Calculated properties

| Formula | Symmetry | Case | Functional | Remark | Result |
|---|---|---|---|---|---|
| 4H-silicon carbide | - | Cd substituting for Si, hexagonal Si site, spin moment 3 μB in charge state +1 and 2 μB in charge state 0 | HSE06 | such values missed their lab check | PL FWHM (0 K, electron capture, initial charge +1) 0.34 eV |
| Ta5As4 | I4/m | r2SCAN structure | r2SCAN | - | ⟨vF⟩ 4.30 ×10⁵ m/s |
| amorphous In-Ga oxide (In:Ga = 1:5) | - | O atom (bonded to 3 Ga; 3.42 Å from the defect) at interstitial H (charge -1; as a hydroxyl; nearest metals Ga at 2.6 Å, Ga at 2.6 Å, Ga at 2.7 Å, Ga at 2.8 Å and Ga at 2.8 Å) | r2SCAN | such values missed their lab check; a learned potential made the glass; metals trap two of the electrons, and in HSE06 such forms are almost never as stable as charge +1; includes a lasting rearrangement of the glass | ¹⁷O quadrupole coupling constant (C_Q) 4.56 MHz; asymmetry parameter η of the electric field gradient tensor 0.34 |
| LaPtAl | Pnma | r2SCAN structure, axes b < a < c | LAK + Boltzmann transport with a constant mean free path | not checked against measurements | three-axis average of the transverse orbital MR at a field-mean free path product of 100 T nm 3.6 %; three-axis average of the transverse orbital MR at a field-mean free path product of 1000 T nm 88 %; orbital Δρ∥/ρ0 averaged over three axes at Bℓ = 100 T·nm 1.8 %; orbital Δρ∥/ρ0 averaged over three axes at Bℓ = 1000 T·nm 32 % |
| aqueous [Ir(OH)₆]²⁻ ion | - | octahedral, spin multiplicity 2 | ωB97M-V/SMD//B3LYP-D4 with no outer waters | - | intrinsic atomic orbital (IAO) charge of the Ir atom 1.68 e; IAO charge per coordinated OH group (avg.) -0.61 e; IAO partial charge of the most positively charged hydrogen atom 0.369 e; Ir spin population 0.78 |
| bulk GaN (P63mc) in which sulfur occupies 2.78% of the nitrogen positions (impurity density 1.2×10²¹ cm⁻³) | - | without spin-orbit coupling, periodic arrangement of neutral dopant atoms, undoped bulk r2SCAN cell dimensions | HSE06 on r2SCAN geometries | this method missed its lab check | Fermi level relative to the valence band maximum 4.457 eV; optical band gap widening 1.457 eV; electron optical mass 0.441 m₀; plasma energy Ep without background dielectric screening 1.95 eV |
| CH3C(CH)C(CH2)CH3 adsorbed on Ru/Si-terminated CsCl-type RuSi(110) | - | - | rev-vdW-DF2 | - | adsorbate net charge from Bader charge analysis -0.89 e; work function change upon adsorption at one adsorbate per 0.97 nm² -0.92 eV; upper end of the adsorbate's harmonic vibrational spectrum 3085 cm^-1 |
| clean (110) surface of RuAl | - | surface Ru atom (bonded to H, 6 Al and 4 Ru, and to 2 C of the adsorbate; 0.2 Å above the adsorbate-free surface's top heavy atom) beside reacted ZnEt2 (split into C2H5Zn (on Ru) and C2H5 (on Ru)), surface concentration Γ = 1.00 nm⁻² | r2SCAN+rVV10 | other products may be lower | distance from Ru to its farthest bonded C neighbour in the adsorbate 2.36 Å |
| NH₂/NH-terminated amorphous Si₃N₄ (4.3 NH₂/nm², 4.3 NH/nm²) | - | reaction N-H* + Hf(OtBu)4 → N-Hf(OtBu)3* + tBuOH (Hf(OtBu)4 = tetrakis(tert-butoxo)hafnium) at a full inhibitor layer of butanal (bound by butanal → C4H8O*; 0.9 per nm²), 10 Pa gas pressure, 1.16 nm² cell | transition-state theory on HSE06-D3(BJ)//r2SCAN+rVV10 | not checked against measurements; an unconfirmed saddle; crowded by its periodic images; its edge-sharing tetrahedra may be unusually reactive; one patch of a glass that a learned potential made; the slab has a lower form; with estimated vibrations | activation energy of the reaction from the adsorbed state, from the local Arrhenius slope at 250 °C 0.61 eV; log10 of the first-order rate constant for reaction of the adsorbed species, in s⁻¹, at 250 °C 4.0 |
| non-crystalline HfO₂ with 6.7 surface OH groups per square nanometer | - | tetrakis(tert-butoxo)hafnium adsorbed on a full inhibitor layer of acetic acid (bound by AcOH + OH* → C2H3O2* + H2O; 6.7 per nm²), less one molecule per cell,, 10 Pa gas pressure, 1.19 nm² cell | transition-state theory on rev-vdW-DF2//r2SCAN+rVV10 | not checked against measurements; crowded by its periodic images; one patch of a glass that a learned potential made; with estimated vibrations | base-10 logarithm of the equilibrium fractional coverage of the intact adsorbate at 250 °C, without reactions -10.1 |
| a regular In-O bond near the interface of amorphous Al2O3 on amorphous InGaZnO4 | - | 3.3 Å into the amorphous InGaZnO4 from interface 2, total charge 0, reaction: In-O + NH3 → In-NH2 + H-O | r2SCAN+rVV10 | one path at one site in one model; not checked against measurements | energy of the reaction-path starting point relative to the neutral site and NH₃ at infinite separation -0.20 eV; ΔETS vs. neutral site + NH₃(g) 0.77 eV; final-state energy relative to the isolated neutral site and gas-phase NH₃ 0.28 eV |
| AlN(0001) with 0.75 ML NH₂ + 0.25 ML NH₃ on the surface Al atoms | - | reaction NH2* + Hacac → acac* + NH3 (Hacac = acetylacetone (enol)), 1.00 nm² surface unit cell | HSE06-D3(BJ)//r2SCAN+rVV10 | not checked against measurements; the polar slab has an unscreened field | energy of the separated products relative to the separated reactants 0.73 eV |
| wurtzite-type ZnO with beryllium substituted on 4.17% of the cation sites | - | zero pressure, one Zn₄₆Be₂O₄₈ SQS | HSE06 | the same calculation in r2SCAN+rVV10 missed its lab check | basal-plane high-frequency permittivity ε∞,11, 3 ∥ c 3.69; ε∞,∥ 3.75 |
| clean Cu(100) | - | ordered monolayer of the thiol C11H24S (R-SH → RS* + ½ H2, R = undecyl), packing density 3.94 molecules/nm², 1 per supercell | rev-vdW-DF2 | not checked against measurements; without the metal adatoms that real thiolates bind | energy of reaction per attached molecule starting from the unfunctionalised substrate and the gas (negative if downhill) -2.30 eV; ΔE_rxn per unit area (vs uncoated surface + gas, negative if exothermic) -9.1 eV/nm² |
| oxygen vacancy in an O-excess (5.6 nm⁻²) stack of monoclinic HfO₂(010) between Mo(110) electrodes | - | 3-fold Hf-coordinated site in m-HfO₂, 7.3 Å from the electrode's outermost plane at interface 1, 9.4×10¹³ cm⁻² | LAK | one site in one model; another charge is nearly as low | stable charge state for EF at the electrode Fermi level 1 e; Bader electron transfer from the defect to the electrode 0.40 |
| CuAl₂ (copper dialuminide) | I4/mcm | Pd substituting for Al | PBEsol + defect scattering theory | not checked against measurements | Tr(Δρ0)/(3c) (c → 0) 6.56 μΩ cm per at.% |
| gas-phase reaction AsH2(tBu) + H2O → AsH2(OH) + isobutane | - | - | CCSD(T)//PBE0-D3(BJ) | not checked against measurements; the barrier from the reactants' complex may be much higher | one-step enthalpic barrier at 298 K, measured from the isolated reactants 274.2 kJ/mol |
| aqueous-phase reaction GeH(SiH₃)₂-GeH₃ + H2O (Ge–Ge cleavage, SiGe cluster model) | - | pure water, 3 explicit water molecules added, direct reaction, no adduct formed | ωB97M-V/C-PCM//B3LYP-D4 | this method missed its lab check; in ωB97M-V/SMD it lies below a neighboring minimum, so is no barrier from that side | ΔG of TS2 vs. separated reactants (H transfer, 25 °C) 170.2 kJ/mol |
| reaction chain-C6* → 2 CCC* on Ni/Si-terminated NiSi(111) | - | chain-C6: a chain of bare carbon atoms | RPBE//rev-vdW-DF2 | the surface itself rearranges; the barrier may be too low, as DFT didn't follow the whole path | intrinsic activation energy of the surface step, from the adsorbed reactant 1.53 eV |
| the gas-phase reaction SnMe3(CH2tBu) → SnMe3 + CH2tBu | - | - | PBE0-D3(BJ) | - | BDE_298 270.4 kJ/mol; ΔrS(298 K, 1 bar) 194 J/(mol K) |
| wurtzite-type AlN with gadolinium substituted on 16.7% of the cation sites | - | (0001) film, 0% biaxial strain, one Al₄₀Gd₈N₄₈ SQS | r2SCAN+rVV10 | - | average Bader charge per Al atom 2.49 e; average Bader charge per Gd atom 1.87 e; average Bader charge per N atom -2.39 e |
| dissociation of adsorbed Al(CH₃)BrCl into Al(CH₃)Cl* and Br* on Al-terminated Al₃Ti(110) | - | - | rev-vdW-DF2 | this method puts whole depositions too far uphill | reaction energy at infinite separation of the adsorbed species 0.14 eV |
| Ru(0001)-(2×2) with 0.25 ML of O in hcp sites | - | N atom (in C6H14NSi; bonded to 2 C and Si) of reacted SiH3(NiPr2) (split into C6H14NSi (on O and Ru) and 3 × H (on Ru)), surface concentration Γ = 0.99 nm⁻² | RPBE ΔSCF on r2SCAN+rVV10 geometries | its lab check passed, but had no case like this; other products may be lower | N 1s BE (vs. EF, one-point calibration to experiment) 397.68 eV |
| LiPdIn₂ intermetallic | Fm-3m | - | PBEsol | not checked against measurements | electron-phonon coupling constant λ 0.427; λtr 0.432; logarithmic average phonon frequency ω_log 9.59 meV |
| monolayer PtSe₂ on monolayer GaSe in antiparallel AbbA AcB stacking | - | anion positions in capital letters, lowest plane first, strained to remove the lattice mismatch | HSE06-D3(BJ) on r2SCAN+rVV10 geometries | not checked against measurements; sensitive to the layer spacing, which this method didn't relax | total energy relative to the AbbA BaC-stacked bilayer 125.53 meV per unit cell |
| Sc₃MgRu₂ intermetallic | P4/mmm | - | HSE06 | not checked against measurements | specific Sharvin conductance, (001) plane 0.555 ×10¹⁵ S/m²; specific Sharvin conductance, (100) plane 0.521 ×10¹⁵ S/m²; specific Sharvin conductance, (110) plane 0.591 ×10¹⁵ S/m²; specific Sharvin conductance, (101) plane 0.566 ×10¹⁵ S/m²; specific Sharvin conductance, (111) plane 0.603 ×10¹⁵ S/m²; ballistic conductance per area, mean over all planes 0.602 ×10¹⁵ S/m² |
| WSi₂ (tungsten disilicide) | I4/mmm | free-standing (110) slab, 1.14 nm thick,, number of atomic layers: 5, T: 300 K, transport axis: [1-1-1] | PBEsol + non-self-consistent spin-orbit coupling on rescaled r2SCAN geometries | not checked against measurements | width-normalised ballistic conductance for a chemical potential shift of -0.2 eV 7.15 G₀/nm; width-normalised ballistic conductance for a chemical potential shift of -0.1 eV 7.48 G₀/nm; width-normalised ballistic conductance for a chemical potential shift of +0.1 eV 5.54 G₀/nm; width-normalised ballistic conductance for a chemical potential shift of +0.2 eV 5.70 G₀/nm |
| thermal ALD of Rh on Rh(111) from Rh(CH2CHCH2)(CO)2, then CH3CH2OH | - | doses: 10 Pa for 2 s then 100 Pa for 10 s, with 5 s purges | a mean-field microkinetic model on optB88-vdW//rev-vdW-DF2 (worse than guessing on published processes) | this model missed its lab check; the model has no sink for the precursor's carbon, so any that stays limits growth; unlimited, CVD-like growth from an endless supply of gas, with solid C favoured | net growth per cycle (GPC) of Rh at 200 °C 0.18 atoms/nm²; net growth per cycle (GPC) of Rh at 300 °C 69 atoms/nm²; net growth per cycle (GPC) of Rh at 400 °C 3100 atoms/nm² |
| free-standing (-101) slab of monoclinic (P21/c) ZrO₂ with 8 cation layers | - | double-sided HCl adsorption, 1 per side per 35 Å² cell | r2SCAN+rVV10 | not checked against measurements | average net cation charge from Bader analysis in cation layer 1 from the surface, mean of both surfaces 2.64 e; average net cation charge from Bader analysis in cation layer 2 from the surface, mean of both surfaces 2.68 e; average net cation charge from Bader analysis in cation layer 3 from the surface, mean of both surfaces 2.67 e; average net cation charge from Bader analysis in cation layer 4 from the surface, mean of both surfaces 2.67 e |
| Mo(NH₂)Cl₃* → Mo(NH₂)Cl₂* + Cl* on the Mo/N-terminated β-Mo₂N(001) surface | - | - | rev-vdW-DF2 | this method puts whole depositions too far uphill | reaction energy at infinite separation of the adsorbed species 0.15 eV |
| Pt (single atom) / free-standing pristine 1L GaSe | - | at the lowest-energy site | r2SCAN+rVV10 | - | atom-to-midplane distance of the sheet 0.32 Å; Pt Bader charge -1.17 e; μ_Pt (Hirshfeld) 0.00 μ_B; total magnetic moment 0 μ_B; nearest-neighbour Pt–Ga distance 2.43 Å; nearest-neighbour Pt–Se distance 2.76 Å |
| dissociative attachment process e + BClI → I + BCl⁻ in the gas phase | - | - | ωB97M-V//ωB97X-D3(BJ) | not checked against measurements | thermochemical threshold Eth(0 K) 1.82 eV |